Simulation summary

Formula  Method  Remark  Added surface stress [N/m]
C-face 3C-SiC(111) terminated with 2/3 ML CN and 1/3 ML P  VASP (PBE)  counted from the hydrogen-terminated face  -5.69